Calculated properties

With HSE, we obtain for the calcium lead zirconium oxide CaPb2Zr3O9 (Cmmm) (at 4.5 GPa) a calculated minimum direct energy gap of 4.239 eV.
Calculations on the tantalum cobalt silicide TaCoSi (F-43m) (on the lattice of WCoSi) with r²SCAN yield a calculated minimum direct energy gap of 1.887 eV.
Calculations on SiP2O6F2 (P-3) (+1.5% biaxial strain in the (0001) plane, other dimensions held) with PBE0 yield a calculated minimum direct energy gap of 9.369 eV.
Calculations on stannite Cu2ZnGeS4 (+2% uniaxial strain along [001]) with r²SCAN yield a calculated minimum direct energy gap of 0.780 eV. In the lab, unstrained Cu2ZnGeS4 (stannite, I-42m) shows a band gap of 2.25 eV (300 K, direct).
Calculations on the strontium palladium hydride Sr2PdH4 (I4/mmm) with GW (G₀W₀@r²SCAN) yield a calculated minimum direct energy gap of 1.695 eV.
Calculations on RbBaTeF (P4/nmm) with HSE yield a calculated minimum direct energy gap of 2.595 eV.
With HSE, we obtain for the lead indium oxide PbIn2O4 (Fd-3m) a calculated minimum direct energy gap of 3.301 eV, a G_H of 26.33 GPa, a Young's modulus (Voigt–Reuss–Hill average) of 74.05 GPa, an elastic constant C11 of 165.6 GPa, an elastic constant C12 of 114.9 GPa and an elastic constant C44 of 27.00 GPa.
Calculations on intermetallic BeTiIrGa (F-43m) with GGA-PBEsol yield a calculated minimum direct energy gap of 0.872 eV.
Calculations on C6H16Ga2Cl4N2 (P-1) (on the lattice of C6H16Al2Cl4N2) with MGGAC yield a calculated minimum direct energy gap of 5.974 eV.
With HSE06+D3(BJ), we obtain for C3H20Cl2N2O5Pt (P-1) (remark: doubtful: the cell isn't fully relaxed) a calculated minimum direct energy gap of 3.759 eV.
Calculations on GeSiO4 (Cmmm) with HSE yield a calculated minimum direct energy gap of 5.383 eV, a G_H of 185.0 GPa, a Young's modulus (Voigt–Reuss–Hill average) of 456.2 GPa, an isotropic Poisson ratio (VRH) of 0.233, a longitudinal wave speed c_L in a polycrystal of 9.948 km/s and a speed of sound (shear waves, polycrystal) of 5.870 km/s.
Calculations on Sr2NiPdS4 (C2/m) (on the lattice of Sr2NiPdSe4) with GW (G₀W₀@r²SCAN) yield a calculated minimum direct energy gap of 1.022 eV.